DFT results

Y2AlGaO6 (yttrium aluminum gallium oxide) (R-3)
functional: SevenNet-0 (machine-learned potential)
remark: doubtful: the cell and its end members may not have kept one structure
excess enthalpy over a mechanical mixture of R-3c YAlO3 and R-3c YGaO3: 1.983 meV per atom